Compound & Symmetry & System & Theory & Remark & IP [eV] & experiment \\
\hline
Zn2Ti3O8 (110) surface & P21/c & - & DFT-r2SCAN & - & 7.4 & - \\
Nb2VS9 (001) surface & P21/m & - & r2SCAN+D4 & - & 5.0 & - \\
NaAgNb4Br4F24 (001) surface & P-1 & - & r2SCAN+rVV10 & - & 9.0 & - \\
B3Se (0001) surface & P-3m1 & - & r2SCAN+rVV10 & - & 5.9 & - \\
Sr2MgMn2P2O2 (103) surface & I4/mmm & - & DFT-r2SCAN & - & 3.0 & - \\
FeSe (001) surface & P4/nmm & - & DFT-r2SCAN & - & 5.0 & - \\
Si3N4 (0001) surface & P-3m1 & - & DFT-r2SCAN & - & 7.1 & - \\
CsK2LiGe2Si2 (001) surface & P212121 & - & DFT-r2SCAN & - & 2.4 & - \\
ScMoF6 (100) surface & Fm-3m & - & DFT-r2SCAN & - & 6.1 & - \\
ZnGaAlAs2S (11-20) surface & P3m1 & - & DFT-r2SCAN & - & 5.6 & - \\
CuAlSi2N4 (110) surface & I-4 & - & DFT-r2SCAN & - & 5.1 & - \\
KMo3O8 (001) surface & C2/c & - & r2SCAN+U & - & 5.0 & - \\
Lu3CuO6 & P-1 & (1-10) surface & r2SCAN+U & - & 6.3 & - \\
Rb7Cu6O13 (010) surface & Cmcm & - & r2SCAN+U & - & 4.1 & - \\
ZnGa2S4 (101) surface & P-42m & - & DFT-r2SCAN & - & 6.5 & - \\
Sr2Mg3ZnP4 (02-21) surface & P-3m1 & - & DFT-r2SCAN & - & 3.9 & - \\
ScMgCF (10-10) surface & P63mc & - & DFT-r2SCAN & - & 3.5 & - \\
BiCoO3 & Pnma & (100) surface, no spin & DFT-r2SCAN & - & 5.1 & - \\
C28H30O2N8Se8S4 (01-1) surface & P-1 & - & r2SCAN+rVV10 & - & 5.3 & - \\
wurtzite HgSe (10-10) surface & P63mc & - & r2SCAN+rVV10 & - & 5.5 & HgSe (F-43m): ionisation energy 5.8 eV (photoelectric threshold) \\
LiSi2N3 & P61 & (10-10) surface & DFT-r2SCAN & - & 5.2 & - \\
PrB2O4Cl & P-1 & (001) surface & r2SCAN+rVV10 & 4f levels left out & 8.3 & - \\
SnTaO2N (001) surface & P-1 & - & r2SCAN+rVV10 & - & 5.0 & - \\
KNbF6 (100) surface & Fm-3m & - & DFT-r2SCAN & - & 10.0 & - \\
BaSO4 (100) surface & P-43m & - & DFT-r2SCAN & - & 5.5 & - \\
FeScO3 & P63cm & (11-20) surface & r2SCAN+U & - & 5.8 & - \\
Cs4InSn2Bi (11-2) surface & C2/c & - & DFT-r2SCAN & - & 1.9 & - \\
B2S & I41/amd & (105) surface & DFT-r2SCAN & - & 4.9 & - \\
wurtzite LiBr (10-10) surface & P63mc & - & DFT-r2SCAN & - & 7.4 & - \\
KLi2AlSi4O10F2 & C2 & (001) surface & r2SCAN+rVV10 & - & 5.9 & - \\
Ba3GaAs3 & Pnma & (010) surface & DFT-r2SCAN & - & 3.0 & - \\
Ba3Cd2Sc2As2O5 (105) surface & I4/mmm & - & DFT-r2SCAN & - & 2.5 & - \\